Calculated properties

Task: estimate the LDA result for triclinic Hg2ZnS3 (space group P1) (remark: doubtful: the cell and its end members may not have kept one structure).
Answer: excess enthalpy over a mechanical mixture of P3221 HgS and P3221 ZnS 20.84 meV atom⁻¹